First-principles data

We ran BEEF-vdW on a (110)-oriented tetragonal AlPd4Sc5 surface in #123 (9.3 Å film) and found that its vacuum work function is 3.79 eV.